DFT results

With SevenNet-0 (machine-learned potential), we obtain for Ca2Cu2BiSb [P-4m2, tetragonal] a formation energy of -0.55 eV per atom.
With PET-OMat-S (machine-learned potential), we obtain for Ba2SrCdTe4 [Imma, orthorhombic] (Imma order with 62% unlike pairs) a transverse speed of sound in a polycrystal of 1.523 km/s and an elastic Debye temperature of 149.6 K.
Calculations on In3Ag2Co2Sb3 [P3m1, trigonal] (-2.4% uniaxial strain along [1-100]) with DFT (PBEsol) yield a density of states within about 0.2 eV of the Fermi level of 0.536 states/eV per atom, an energy relative to the unstrained cell of 2.015 meV/atom and a uniaxial stress, positive in tension of -1.360 GPa.
Calculations on W2TiMoS8 [Pmm2, orthorhombic] with rev-vdW-DF2 yield a formation energy of -1.05 eV per atom.
With HSE06 hybrid DFT, we obtain for strontium metatantalate [C2/m, monoclinic] (+1% biaxial strain in the (100) plane) a lattice constant a of 9.964 Å, a lattice constant b of 3.904 Å, a lattice constant c of 7.661 Å, a density of 6.723 g/cm³, a mean distance to the nearest neighbour of 1.950 Å and a shortest distance from Ta to its first shell of neighbours of 1.817 Å.
With DFT (PBEsol), we obtain for CoMn [P3m1] an orbital moment of the most magnetic element of 0.042 μB.
Calculations on Mn2CuGa [P4/mmm, tetragonal] with TM yield a net magnetic moment of 1.43 μB per atom.
With r2SCAN meta-GGA, we obtain for Sc6AlGaN8 [C2, monoclinic] a hole mass (harmonic mean over directions) of 0.476 m_e.
Calculations on Rb2GeClBr5 [I4mm, tetragonal] (+1.6% biaxial strain in the (001) plane) with r2SCAN meta-GGA (remark: doubtful) yield a hole mass (harmonic mean over directions) of 1.217 m_e.
Calculations on Nb3Mo2VC2N4 [Cm, monoclinic] with MACE-MPA-0 (machine-learned potential) yield a formation energy of -0.58 eV per atom.
Calculations on LuBiO3 [R3c, rhombohedral] with HSE06 hybrid DFT yield a shear modulus (Hill average) of 35.74 GPa, a Young's modulus (Hill average) of 81.61 GPa, an elastic constant C11 of 117.6 GPa, an elastic constant C12 of 37.43 GPa, an elastic constant C13 of -1.67 GPa and an elastic constant C33 of 66.06 GPa.
With SG4, we obtain for Ge4SeTe3 [Cm, monoclinic] a shear modulus (Hill average) of 36.87 GPa, a Young's modulus (Hill average) of 88.43 GPa, a Poisson's ratio (Hill average) of 0.199, a longitudinal speed of sound in a polycrystal of 3.925 km/s and a transverse speed of sound in a polycrystal of 2.405 km/s.
With SevenNet-l3i5 (machine-learned potential), we obtain for TiRu3Al5 [Imm2, orthorhombic] a lowest optical phonon at the zone centre (negative if imaginary) of 64.91 cm⁻¹.
With HSE06 hybrid DFT, we obtain for Mn2Ni3AlS8 [R-3m, rhombohedral] a theoretical band gap of 0.00 eV.
Calculations on Hf2Zr2RuRh3 [Pm, monoclinic] (Amm2 order with 40% unlike pairs) with r2SCAN meta-GGA yield a lattice constant a of 3.257 Å, a lattice constant b of 4.436 Å, a lattice constant c of 9.916 Å, a density of 11.15 g/cm³ and a mean distance to the nearest neighbour of 2.702 Å.
With r2SCAN+rVV10, we obtain for Rh4NiPt5 [P3m1] (on the lattice of Rh4NiCu5) (remark: doubtful) a net magnetic moment of 0.38 μB per atom.
Calculations on Nb2MnAu9 [P4/mmm, tetragonal] with PET-OMat-S (machine-learned potential) yield an elastic constant C44 of 23.74 GPa, a Poisson's ratio (Hill average) of 0.436, a longitudinal speed of sound in a polycrystal of 3.201 km/s, a transverse speed of sound in a polycrystal of 1.078 km/s and an elastic Debye temperature of 139.4 K.
Calculations on Cu3Fe2Co [Pm] with DFT (PBEsol) yield a net magnetic moment of 1.09 μB per atom.
With optB88-vdW, we obtain for HfFe3PtNi [Pmm2, orthorhombic] (at 2.5 GPa) a density of states within about 0.2 eV of the Fermi level of 0.970 states/eV per atom, a spin polarisation near the Fermi level of -45.20 % and a largest spin moment on one atom of 2.534 μB.
With HSE06 hybrid DFT, we obtain for Ca3GeO5 [P-43m, cubic] (-0.5% biaxial strain in the (001) plane) a theoretical band gap of 4.06 eV.
Calculations on niobium diphosphide [C2/m, monoclinic] (-1% biaxial strain in the (010) plane) with DFT (PBEsol) yield a volume of 15.4 Å³ per atom.
Calculations on H4PbNCl3 [R3, rhombohedral] with r2SCAN+rVV10 yield an elastic Debye temperature of 174.7 K.
With r2SCAN meta-GGA, we obtain for TaMoCo5Pt [P4/mmm] (on the lattice of TaMoCo5Ni) a mean distance to the nearest neighbour of 2.491 Å and a mean distance from the Pt site to its 12 nearest neighbours of 2.579 Å.
Calculations on Tl2VCl5Br [I4mm, tetragonal] with r2SCAN meta-GGA yield a lattice constant a of 6.883 Å, a lattice constant c of 10.09 Å, a density of 4.983 g/cm³ and a mean distance to the nearest neighbour of 2.580 Å.